DFT results

Compound, Space group, System, Functional, Remark, Result
Tl2SnPbBr6 (thallium tin lead bromide), R3, -, MS0, -, CBM effective mass 0.59 m0
Ba2RhVO6 (barium rhodium vanadium oxide), Fm-3m, on the lattice of Ba2RhNbO6, r²SCAN, -, calculated band gap 0.4 eV
intermetallic CaOs2Al3, P4/mmm, -, r²SCAN, without LO-TO splitting, ω_max(Γ) 377 cm⁻¹
intermetallic LaNi2Al3, P6/mmm, -, PBEsol, -, K_0 112 GPa
intermetallic CrPb4, Im-3m, -, GAM, not the ground state, magnetic moment per atom 0.8 μ_B/atom
CuInZrSe3 (copper indium zirconium selenide), P2_1/m, -, PET-OMat-S (machine-learned potential), -, K_0 32 GPa
intermetallic TiAgZnAl, F-43m, -, AM05, -, formation energy per atom -0.1 eV/atom
Pb8SSe6Te, Cmmm, -, PBEsol, -, formation energy per atom -0.5 eV/atom
TiVSi (titanium vanadium silicide), P4/nmm, "+2% uniaxial strain along [100], other dimensions held", HSE06, without LO-TO splitting, ω_max(Γ) 411 cm⁻¹
HfTaNiSi3 (hafnium tantalum nickel silicide), Amm2, -, PBEsol, -, average DOS within approximately ±0.2 eV of the Fermi level 0.490 states/eV per atom; G_VRH 77.74 GPa; Young's modulus E in the Hill approximation 200.6 GPa; VRH Poisson's ratio 0.290; polycrystalline longitudinal sound velocity 5.316 km/s; polycrystalline transverse sound velocity 2.892 km/s
Si4C3Ge, P-43m, at 16 GPa, r²SCAN, -, average DOS within approximately ±0.2 eV of the Fermi level 0.132 states/eV per atom
ordered PtSe1.5Te0.5, P3m1, +1% uniaxial strain along [1-100], optPBE-vdW, -, calculated band gap 0.0 eV